Computed values

When SrLa2Te2F4 [I4/mmm] is calculated with DFT-PBEsol, the hole conductivity effective mass (directional harmonic mean) is 0.413 m_0. When Ba4CoAu [C2/m] is calculated with DFT (LDA), the enthalpy of formation is 0.04 eV/atom.